crystal; symmetry; system; theory; remark; result
tetragonal Cs3H2F(1 0 0); I4/mmm; 8.7 Å slab; HSE06 hybrid DFT; -; "distance between the film's outermost nuclei 6.668 Å; shortest distance between two atoms 2.888 Å"
tetragonal Cs4TeHI(1 0 0); I4mm; 5.6 Å slab; DFT (PBEsol); -; "distance between the film's outermost nuclei 5.355 Å; shortest distance between two atoms 2.973 Å"
monoclinic PdBa2PH(0 1 0); P21/m; 8.8 Å slab; HSE06 hybrid DFT; -; "distance between the film's outermost nuclei 7.624 Å; shortest distance between two atoms 1.666 Å"
orthorhombic Nd2LiO3H(0 1 0); Immm; 7.3 Å slab; DFT (PBEsol); -; "distance between the film's outermost nuclei 6.062 Å; shortest distance between two atoms 1.713 Å"
Cs2NiH4; I4/mmm; (100) surface, 9.1 Å film; HSE06 hybrid DFT; -; "distance between the film's outermost nuclei 8.126 Å; shortest distance between two atoms 1.520 Å"
trigonal Ba2SeH2(10-11); P-3m1; 10.4 Å slab; HSE06 hybrid DFT; -; "distance between the film's outermost nuclei 9.486 Å; shortest distance between two atoms 2.453 Å"
orthorhombic Sr3NaSb2H(0 1 0); Immm; 12.2 Å slab; r2SCAN meta-GGA; -; "distance between the film's outermost nuclei 10.80 Å; shortest distance between two atoms 2.381 Å"
tetragonal ScLa2Mg5(1 0 0); I4/mmm; 5.0 Å slab; r2SCAN meta-GGA; doubtful: the cells may differ in a second way, such as a distortion that only some of them made, so their differences needn't come from the stated change; distance between the film's outermost nuclei 3.064 Å
monoclinic AcHO2(1 0 0); P21/m; 8.7 Å slab; HSE06 hybrid DFT; -; "distance between the film's outermost nuclei 8.439 Å; shortest distance between two atoms 0.959 Å"
monoclinic AgCoY4(1 0 0); C2/c; 8.1 Å slab; DFT (PBEsol); doubtful: the cells may differ in a second way, such as a distortion that only some of them made, so their differences needn't come from the stated change; distance between the film's outermost nuclei 6.406 Å
tetragonal Fr5HF4(0 0 1); I4/m; 9.2 Å slab; HSE06 hybrid DFT; -; "distance between the film's outermost nuclei 6.357 Å; shortest distance between two atoms 3.008 Å"
BaGaSnH; P3m1; (11-20) surface, 9.0 Å film; r2SCAN meta-GGA; -; "distance between the film's outermost nuclei 9.024 Å; shortest distance between two atoms 1.623 Å"
tetragonal YLaBC2(1 0 0); I4mm; 5.6 Å slab; r2SCAN meta-GGA; doubtful: the cell's symmetry or starting geometry may have kept it from a lower structure; distance between the film's outermost nuclei 3.849 Å
hexagonal SrHOI(11-20); P63mc; 4.2 Å slab; HSE06 hybrid DFT; -; "distance between the film's outermost nuclei 3.036 Å; shortest distance between two atoms 0.959 Å"
rhombohedral potassium sulfhydrate (KHS); R3m; (11-20) facet, 12.3 Å slab; HSE06 hybrid DFT; -; "distance between the film's outermost nuclei 11.03 Å; shortest distance between two atoms 1.345 Å"
Rb2PdH2; I4/mmm; (001) surface, 6.3 Å film; HSE06 hybrid DFT; -; "distance between the film's outermost nuclei 3.537 Å; shortest distance between two atoms 1.699 Å"